Computed values

compound; case; functional; remark; charge state of lowest formation energy for EF from Ev to Ec of monolayer MoS₂ [e]
S on O's site near the interface of amorphous Al2O3 on monolayer MoS2; 1.4 Å into the amorphous Al2O3 from interface 1, at a site bonded to 3 Al; r2SCAN+rVV10; "one site in one model; shallow levels aren't counted"; 0.00